Computed values

transition-state theory on rev-vdW-DF2//r2SCAN+rVV10 predicts that the reaction SiCl4(g) → SiCl3* + Cl* (dissociative adsorption; SiCl3 goes to the Ge atom and Cl to the Sn atom) at neighbouring atoms of two dimers in one row (bare Ge and bare Sn) on otherwise H-covered Ge(001)-2×1 (2.56 nm² cell) (remark: r2SCAN+rVV10 missed its lab check on barriers; a lower path may exist) has a decadic logarithm of the rate per available site in 1/s, from the gas phase over the barrier, at 1 Torr and 300 °C of -0.5, a decadic logarithm of the rate per available site in 1/s, from the gas phase over the barrier, at 1 Torr and 400 °C of -0.1, a decadic logarithm of the rate per available site in 1/s, from the gas phase over the barrier, at 1 Torr and 500 °C of 0.1, a log10 of the rate coefficient in s⁻¹ for crossing the barrier out of the adsorbed state at 300 °C of 7.4, a log10 of the rate coefficient in s⁻¹ for crossing the barrier out of the adsorbed state at 400 °C of 8.1 and a log10 of the rate coefficient in s⁻¹ for crossing the barrier out of the adsorbed state at 500 °C of 8.6.
transition-state theory on ωB97M-V//r2SCAN+rVV10 predicts that the reaction SiCl4(g) + H* → SiCl3* + HCl(g) (exchange with a surface group; the two bonds swap partners) at a surface Si atom on Si(001)-(2×1)-H surface (2.36 nm² surface cell) (remark: not checked against measurements; another reaction may be faster) has a decadic logarithm of the rate per available site in 1/s, from the gas phase over the barrier, at 1 Torr and 400 °C of -11.4, a decadic logarithm of the rate per available site in 1/s, from the gas phase over the barrier, at 1 Torr and 600 °C of -8.1, a decadic logarithm of the rate per available site in 1/s, from the gas phase over the barrier, at 1 Torr and 800 °C of -6.0, a decadic logarithm of the rate per available site in 1/s, from the gas phase over the barrier, at 1 Torr and 1000 °C of -4.6, a log10 of the rate coefficient in s⁻¹ for crossing the barrier out of the adsorbed state at 400 °C of -3.1 and a log10 of the rate coefficient in s⁻¹ for crossing the barrier out of the adsorbed state at 600 °C of 0.6.
transition-state theory on HSE06-D3(BJ)//r2SCAN+rVV10 predicts that the reaction O-H* + InCp → O-In* + CpH (first ligand exchange) on hydroxylated wurtzite ZnO(0001), with 5.6 bridging OH per nm² (1.08 nm² cell) (remark: r2SCAN+rVV10 missed its lab check on barriers; the polar slab has an unscreened field; the products lie above the transition state) has a decadic logarithm of the rate per available site in 1/s, from the gas phase over the barrier, at 1 Torr and 400 °C of 2.6, a log10 of the rate coefficient in s⁻¹ for crossing the barrier out of the adsorbed state at 100 °C of -5.1, a log10 of the rate coefficient in s⁻¹ for crossing the barrier out of the adsorbed state at 200 °C of -1.4, a log10 of the rate coefficient in s⁻¹ for crossing the barrier out of the adsorbed state at 300 °C of 1.1 and a log10 of the rate coefficient in s⁻¹ for crossing the barrier out of the adsorbed state at 400 °C of 2.8.
transition-state theory on RPBE//r2SCAN+rVV10 gives the reaction SiH2Cl2 → SiH2Cl* + Cl* (dissociative adsorption) on bare Au(111) surface (1.16 nm² surface cell) (remark: r2SCAN+rVV10 missed its lab check on barriers; a lower path may exist) a decadic logarithm of the rate per available site in 1/s, from the gas phase over the barrier, at 1 Torr and 100 °C of -25.3, a decadic logarithm of the rate per available site in 1/s, from the gas phase over the barrier, at 1 Torr and 200 °C of -19.7, a decadic logarithm of the rate per available site in 1/s, from the gas phase over the barrier, at 1 Torr and 300 °C of -16.0 and a decadic logarithm of the rate per available site in 1/s, from the gas phase over the barrier, at 1 Torr and 400 °C of -13.4.
transition-state theory on RPBE//r2SCAN+rVV10 gives the ligand transfer F* + AlCl(CH3)2 → Cl* + AlF(CH3)2, which hands Cl to the added Zr atom (originally bonded to 6 F; already with 2 Cl in place of as many F) on β-ZrF4(100) with one added ZrF4 unit (1.54 nm² cell) (remark: r2SCAN+rVV10 missed its lab check on barriers; a higher saddle may lie on the way; a lower path may exist; the barrier may be largely the molecule's release from another site) a log10 of the rate in s⁻¹ at which a free site reacts over the barrier with the gas at 1 Torr, 250 °C of -5.6, a log10 of the rate in s⁻¹ at which a free site reacts over the barrier with the gas at 1 Torr, 350 °C of -4.8, a log10 of the unimolecular rate constant in s⁻¹ at 150 °C, adsorbed state to transition state of 2.3, a log10 of the unimolecular rate constant in s⁻¹ at 250 °C, adsorbed state to transition state of 4.3 and a log10 of the unimolecular rate constant in s⁻¹ at 350 °C, adsorbed state to transition state of 5.6.
transition-state theory on HSE06-D3(BJ)//r2SCAN+rVV10 gives the reaction O-SiMe2(NMe2)* + H2O → O-SiMe2(OH)* + HNMe2 (co-reactant's ligand exchange; following O-H* + SiMe2(NMe2)2 → O-SiMe2(NMe2)* + HNMe2; the grafted Si is bonded to one O of the surface) on a-InGaZnO4 at a surface coverage of 6.9 OH/nm² (1.16 nm² supercell) (remark: r2SCAN+rVV10 missed its lab check on barriers; a higher saddle may lie on the way; one patch of a glass that a learned potential made) a decadic logarithm of the rate of passage over the barrier (s⁻¹ per empty site) starting from gas at 1 Torr and 100 °C of -4.1, a decadic logarithm of the rate of passage over the barrier (s⁻¹ per empty site) starting from gas at 1 Torr and 200 °C of -2.9, a decadic logarithm of the rate of passage over the barrier (s⁻¹ per empty site) starting from gas at 1 Torr and 300 °C of -2.2, a decadic logarithm of the rate of passage over the barrier (s⁻¹ per empty site) starting from gas at 1 Torr and 400 °C of -1.6, a base-10 logarithm of the rate constant (in s⁻¹) for surmounting the barrier from an intermediate at 100 °C of -1.0 and a base-10 logarithm of the rate constant (in s⁻¹) for surmounting the barrier from an intermediate at 200 °C of 1.8.
transition-state theory on ωB97M-V//r2SCAN+rVV10 gives the reaction N-H* + SiCl4 → N-SiCl3* + HCl (first ligand exchange) on AlN(10-10), outermost Al atoms each bonded to one NH2, outermost N atoms each bonded to one H (0.93 nm² surface cell) (remark: r2SCAN+rVV10 missed its lab check on barriers; the products lie above the transition state; the saddle may be that of another motion) a decadic logarithm of the rate per available site in 1/s, from the gas phase over the barrier, at 1 Torr and 200 °C of 3.8, a decadic logarithm of the rate per available site in 1/s, from the gas phase over the barrier, at 1 Torr and 300 °C of 3.0, a decadic logarithm of the rate per available site in 1/s, from the gas phase over the barrier, at 1 Torr and 400 °C of 2.5, a log10 of the rate coefficient in s⁻¹ for crossing the barrier out of the adsorbed state at 100 °C of 4.8, a log10 of the rate coefficient in s⁻¹ for crossing the barrier out of the adsorbed state at 200 °C of 6.5 and a log10 of the rate coefficient in s⁻¹ for crossing the barrier out of the adsorbed state at 300 °C of 7.5.
transition-state theory on HSE06-D3(BJ)//r2SCAN+rVV10 predicts that the ligand transfer F* + SiCl3(CH3) → Cl* + SiFCl2(CH3), which hands Cl to a top Si atom (originally bonded to 3 N and 1 F) on β-Si3N4(0001) with F and NH coverages of 6.0 and 6.0 nm⁻², respectively (1.50 nm² surface cell) (remark: r2SCAN+rVV10 missed its lab check on barriers) has a log10 of the rate in s⁻¹ at which a free site reacts over the barrier with the gas at 1 Torr, 150 °C of -22.6, a log10 of the rate in s⁻¹ at which a free site reacts over the barrier with the gas at 1 Torr, 250 °C of -18.2, a log10 of the rate in s⁻¹ at which a free site reacts over the barrier with the gas at 1 Torr, 350 °C of -15.2, a log10 of the unimolecular rate constant in s⁻¹ at 150 °C, adsorbed state to transition state of -16.3, a log10 of the unimolecular rate constant in s⁻¹ at 250 °C, adsorbed state to transition state of -11.0 and a log10 of the unimolecular rate constant in s⁻¹ at 350 °C, adsorbed state to transition state of -7.4.